First-principles data

* L12 Mn3Ge in Pm-3m: TM net spin moment 1.3 μ_B/atom [experiment: Mn3Ge (D0_22, I4/mmm): saturation moment per atom 0.23 μB (298 K, composition Mn3.4Ge)]
* monoclinic Sc2CoGaGe in C2/m: PBEsol DOS within ~0.2 eV of EF 0.678 states/eV per atom
* tetragonal Hf4VCN4 in I4mm: MS0 (remark: doubtful: the cell isn't fully relaxed) net spin moment 0.0 μ_B/atom
* tetragonal PtAgIr6 in P4/mmm: PBEsol DOS within ~0.2 eV of EF 1.490 states/eV per atom, isotropic shear modulus μ (Hill approximation) 141.9 GPa, Young's modulus (Voigt–Reuss–Hill average) 372.0 GPa, elastic tensor component C11 481.3 GPa, elastic tensor component C12 251.8 GPa, elastic tensor component C13 251.4 GPa
* rhombohedral Zr2Ta3Cr in R-3m, uniaxial strain ∥ [1-100]: +2.4%: HSE06 computed electronic band gap 0.0 eV
* tetragonal SrAgTeCl in P4/nmm: HSE06 me* 0.23 m_e
* HfGeO4 in I41/a: r2SCAN median optical transition energy 10.15 eV
* tetragonal HfSnSi2O8 in I-4m2: LDA computed electronic band gap 2.8 eV
* monoclinic Co3Cu2In in C2/m: PBEsol V/N 12 Å³/atom
* Cd7HgS7Se in R3m, +2% uniaxial strain along [0001]: r2SCAN lattice constant a 4.160 angstrom, cell length c 83.74 angstrom, theoretical density 5.125 g cm⁻³, average nearest-neighbour interatomic distance 2.565 angstrom, distance from selenium to the closest atom in its first coordination shell 2.651 angstrom, longest center-to-vertex distance in the Se coordination polyhedron 2.670 angstrom
* Li5PSe in P4/mmm: OFR2 (remark: doubtful) hole effective mass (harmonic mean over directions) 0.469 m_e
* tetragonal Cs2CrF2I4 in I4/mmm: r2SCAN enthalpy of formation -1.7 eV atom⁻¹
* tetragonal LuMgSn2 in P4/nmm: WC V/N 24 Å³/atom
* rhombohedral Rb2K2HgP2 in R-3m: PET-OMat-S (machine-learned potential) V/N 39 Å³/atom
* Ni5Si in C2/m: SevenNet-l3i5 (machine-learned potential) isotropic shear modulus μ (Hill approximation) 59.67 GPa, Young's modulus (Voigt–Reuss–Hill average) 163.8 GPa, VRH Poisson's ratio 0.372, polycrystalline longitudinal sound velocity 5.954 km/s, polycrystalline transverse sound velocity 2.684 km/s, Debye temperature derived from elastic moduli 408.4 K
* rhombohedral Cd7S2Se2Te3 in R3m: PET-OMat-S+D3(BJ) (machine-learned potential) V/N 30 Å³/atom
* trigonal In4Al2P3As3 in P3m1, lattice parameters set to In4Ga2P3As3 values: PBEsol Debye temperature derived from elastic moduli 302.2 K
* triclinic C48H20Cl4 in P-1, at 2 GPa: HSE06+D3(BJ) (remark: doubtful: the cell isn't fully relaxed) frequency of the lowest Γ-point optical mode (negative values denote imaginary frequencies) 44.99 cm⁻¹
* trigonal Cr2AsTe6 in P-31m, lattice parameters set to Cr2SbTe6 values: LDA net spin moment 0.5 μ_B/atom
* cubic Mn2CoPb in F-43m, lattice parameters set to Mn2CoGe values: PBEsol+DMFT largest lasting magnetic moment of any d shell in the paramagnetic regime 3.180 μB, largest instantaneous d-electron local moment 3.408 μB
* trigonal CuPbF6 in P-3: N12 (remark: doubtful) DOS within ~0.4 eV of EF 0.266 states/eV per atom, near-EF spin polarization -35.27 %, maximum spin magnetic moment on a single atom 0.700 μB
* rhombohedral Sc2Ru3Co in R-3m, uniaxial strain ∥ [0001]: +2%: HSE06 net spin moment 0.1 μ_B/atom
* orthorhombic VPSiO in Pmc21: PBEsol (remark: not the ground state) DOS within ~0.2 eV of EF 0.693 states/eV per atom, near-EF spin polarization 27.03 %, maximum spin magnetic moment on a single atom 0.475 μB
* cubic Ba3GeO5 in P-43m: GW (G₀W₀@HSE06) computed minimum direct energy gap 4.397 eV
* monoclinic SrV2MoO8 in C2/m, (010)-plane biaxial strain: -2.25%: PBEsol+U net spin moment 0.2 μ_B/atom
* monoclinic AuCl3 in P21/c, at 8 GPa: rev-vdW-DF2 lattice constant a 5.743 angstrom, unit-cell parameter b 10.04 angstrom, cell length c 5.775 angstrom, theoretical density 6.299 g cm⁻³, average nearest-neighbour interatomic distance 2.291 angstrom [experiment: AuCl3 (monoclinic, P21/c) at ambient pressure: density 4.7 g/cm³ (298 K)]
* tetragonal Pb2Ca2Sb2Se in I4/mmm: WC frequency of the lowest Γ-point optical mode (negative values denote imaginary frequencies) -55.04 cm⁻¹
* tetragonal YRh2P2 in P4/nmm, uniaxial strain ∥ [001]: -1%: r2SCAN DOS within ~0.2 eV of EF 0.487 states/eV per atom, elastic strain energy 0.948 meV atom⁻¹, uniaxial stress σ (positive in tension) -1.886 GPa
* rhombohedral Hf6CSb in R-3: r2SCAN computed electronic band gap 0.0 eV
* trigonal MnNiSe2O8 in P-3m1: HSE06 (remark: not the ground state; doubtful: two programs disagree under PBEsol) cell length c 6.247 angstrom
* TiWCo9Cu in R3m: PBEsol DOS within ~0.4 eV of EF 1.095 states/eV per atom, near-EF spin polarization -45.88 %, isotropic shear modulus μ (Hill approximation) 102.5 GPa, Young's modulus (Voigt–Reuss–Hill average) 269.5 GPa, elastic tensor component C11 395.7 GPa, elastic tensor component C12 191.4 GPa
* hexagonal TaCuSi in P63/mmc: HSE06 elastic tensor component C33 255.4 GPa, elastic tensor component C44 132.1 GPa, VRH Poisson's ratio 0.283, polycrystalline longitudinal sound velocity 5.619 km/s, polycrystalline transverse sound velocity 3.092 km/s, Debye temperature derived from elastic moduli 424.5 K